Calculated properties

Within r²SCAN, monoclinic Y<sub>3</sub>Sc<sub>7</sub>Ni<sub>4</sub> in No. 12 is found to have an absorption cross section per particle volume (C<sub>abs</sub>/V) for a small sphere immersed in water, 400 to 700 nm of 18 μm²/μm³ and an absorption cross section per particle volume (C<sub>abs</sub>/V) for a small sphere immersed in water, 700 to 1350 nm of 6.0 μm²/μm³. Within r²SCAN, Sc6In2B in Fm-3m is found to have an absorption cross section per particle volume (C<sub>abs</sub>/V) for a small sphere immersed in water, 400 to 700 nm of 17 μm²/μm³ and an absorption cross section per particle volume (C<sub>abs</sub>/V) for a small sphere immersed in water, 700 to 1350 nm of 4.6 μm²/μm³. Within r²SCAN, orthorhombic Pd<sub>3</sub>Ag in No. 25 is found to have an absorption cross section per particle volume (C<sub>abs</sub>/V) for a small sphere immersed in water, 400 to 700 nm of 19 μm²/μm³ and an absorption cross section per particle volume (C<sub>abs</sub>/V) for a small sphere immersed in water, 700 to 1350 nm of 4.5 μm²/μm³. ScPSe in P4/nmm was studied in r²SCAN, where its absorption cross section per particle volume (C<sub>abs</sub>/V) for a small sphere immersed in water, 400 to 700 nm equals 14 μm²/μm³ and its absorption cross section per particle volume (C<sub>abs</sub>/V) for a small sphere immersed in water, 700 to 1350 nm equals 6.3 μm²/μm³. Within r²SCAN, monoclinic La<sub>3</sub>Pt<sub>7</sub>Ga<sub>4</sub> in No. 12 is found to have an absorption cross section per particle volume (C<sub>abs</sub>/V) for a small sphere immersed in water, 400 to 700 nm of 15 μm²/μm³ and an absorption cross section per particle volume (C<sub>abs</sub>/V) for a small sphere immersed in water, 700 to 1350 nm of 5.7 μm²/μm³. Within r²SCAN+rVV10, cubic Pd<sub>3</sub>VSe<sub>4</sub> in No. 215 is found to have an absorption cross section per particle volume (C<sub>abs</sub>/V) for a small sphere immersed in water, 400 to 700 nm of 18 μm²/μm³ and an absorption cross section per particle volume (C<sub>abs</sub>/V) for a small sphere immersed in water, 700 to 1350 nm of 8.2 μm²/μm³. tetragonal TiTaZn<sub>2</sub> in No. 123 was studied in r²SCAN, where its absorption cross section per particle volume (C<sub>abs</sub>/V) for a small sphere immersed in water, 400 to 700 nm equals 14 μm²/μm³ and its absorption cross section per particle volume (C<sub>abs</sub>/V) for a small sphere immersed in water, 700 to 1350 nm equals 6.3 μm²/μm³. hexagonal dinickel phosphide was studied in r²SCAN, where its absorption cross section per particle volume (C<sub>abs</sub>/V) for a small sphere immersed in water, 400 to 700 nm equals 17 μm²/μm³ and its absorption cross section per particle volume (C<sub>abs</sub>/V) for a small sphere immersed in water, 700 to 1350 nm equals 6.0 μm²/μm³. Within r²SCAN, CaPd6Ga12 in R-3m is found to have an absorption cross section per particle volume (C<sub>abs</sub>/V) for a small sphere immersed in water, 400 to 700 nm of 12 μm²/μm³ and an absorption cross section per particle volume (C<sub>abs</sub>/V) for a small sphere immersed in water, 700 to 1350 nm of 3.5 μm²/μm³. cubic Ti<sub>4</sub>Fe<sub>2</sub>O in No. 227 was studied in r²SCAN, where its absorption cross section per particle volume (C<sub>abs</sub>/V) for a small sphere immersed in water, 400 to 700 nm equals 11 μm²/μm³ and its absorption cross section per particle volume (C<sub>abs</sub>/V) for a small sphere immersed in water, 700 to 1350 nm equals 4.1 μm²/μm³. tetragonal Sc<sub>5</sub>Ni<sub>4</sub>Ga in No. 123 was studied in r²SCAN, where its absorption cross section per particle volume (C<sub>abs</sub>/V) for a small sphere immersed in water, 400 to 700 nm equals 17 μm²/μm³ and its absorption cross section per particle volume (C<sub>abs</sub>/V) for a small sphere immersed in water, 700 to 1350 nm equals 9.8 μm²/μm³. Within r²SCAN, Zr6CuAl2 in P-62m is found to have an absorption cross section per particle volume (C<sub>abs</sub>/V) for a small sphere immersed in water, 400 to 700 nm of 16 μm²/μm³ and an absorption cross section per particle volume (C<sub>abs</sub>/V) for a small sphere immersed in water, 700 to 1350 nm of 5.0 μm²/μm³.